- cubic barium aluminum niobate (Ba2AlNbO6) (Fm-3m): LDA (remark: doubtful) mean electron mass 0.92 electron masses
- orthorhombic Rb2CaI3Cl (Immm): EV93 mean electron mass 0.39 electron masses
- cubic Rb2LuInI6 (Fm-3m): PBEsol mean electron mass 0.31 electron masses
- cubic Rb2PdH6 (Fm-3m): LDA mean electron mass 0.68 electron masses
- tetragonal SrBaZnN2 (I4mm): MS1 mean electron mass 0.77 electron masses
- trigonal HfZr2S3Se3 (P3m1): HSE06 mean electron mass 0.61 electron masses
- tetragonal AgCuZnSiS4 (I-4): LDA mean electron mass 0.20 electron masses
- rhombohedral CdIn2SiO6 (R3): r²SCAN+D3(BJ) mean electron mass 0.23 electron masses